Simulation summary

r²SCAN+U predicts that Cs2NaV3F12 (R-3) has a vanadium site moment of 1.51 μ_B. r²SCAN gives PdSrIO₆ (C2) an avg. spin mag. moment per Pd (own + induced) of 1 μ_B.